{"compound": "SrInClBr2", "space_group": "P21/m", "system": "neutral missing Cl atom (V_Cl), 30-atom cell", "method": "HLE16", "remark": "doubtful: a label or description may not fit the structure that was computed", "largest atomic spin magnetic moment [μB]": 0.142}
{"compound": "Co2Cu5(1 0 0) surface", "space_group": "Immm", "system": "6.1 Å film", "method": "GGA-PBEsol", "largest atomic spin magnetic moment [μB]": 1.680}